{"compound": "GaAlCs2S4", "space_group": "#5", "method": "TASK", "remark": "doubtful", "hole conductivity effective mass (directional harmonic mean) [m₀]": 3.041}